Formula, System, Method, Remark, Thermodynamically stable charge state for all Fermi levels in the gap of amorphous InGaZn4O7 [e]
Zn_Al defect near the interface between amorphous Al2O3 and the amorphous InGaZn4O7 beneath it, "within a-Al2O3, 0.1 Å beyond interface 2, first shell of 4 O", TASK, one site in one model; shallow levels aren't counted, -1
C_O defect near the interface between amorphous HfO2 and the amorphous InGaZn4O7 beneath it, "0.2 Å deep in a-HfO2, measured from interface 1", r2SCAN, one site in one model; shallow levels aren't counted; includes a wider rearrangement of the stack; its depth differs with its charge, 6